{"compound": "initially bare TiN(100), with N replaced by 3 F at 5.6 per nm²", "system": "recoil ejection of F from the surface, 0.71 nm² slab at 0 K, F launched at 10.77 eV along the outward normal from 2.81 Å below the top atom, 3 bonds to substrate Ti, single run", "method": "r2SCAN molecular dynamics", "kinetic energy of the F along the normal (at 47.58 fs) [eV]": 2.79, "kinetic energy of the F along the normal (at 56.26 fs) [eV]": 2.47, "kinetic energy of the F along the normal (at 67.34 fs) [eV]": 2.17, "kinetic energy of the F along the normal (at 77.07 fs) [eV]": 1.98, "kinetic energy of the F along the normal (at 89.36 fs) [eV]": 1.81}
{"compound": "rearranged amorphous InGaZnO₄ with OH, then modified by adding 5.2 HF per nm²", "system": "recoil ejection of F from the surface, 6.383 eV F recoil perpendicular to and away from the surface, site 0.69 Å below the outermost atom, 1 F–Zn surface bond, cell area 1.16 nm², 0 K, one run", "method": "r2SCAN molecular dynamics", "remark": "the fragment may still share charge with the slab where its flight was stopped; a learned potential made the glass", "kinetic energy of the F along the normal (at 6.78 fs) [eV]": 5.90, "kinetic energy of the F along the normal (at 13.95 fs) [eV]": 5.15, "kinetic energy of the F along the normal (at 20.32 fs) [eV]": 4.58, "kinetic energy of the F along the normal (at 28.45 fs) [eV]": 3.89, "kinetic energy of the F along the normal (at 37.25 fs) [eV]": 3.13, "kinetic energy of the F along the normal (at 46.25 fs) [eV]": 2.52}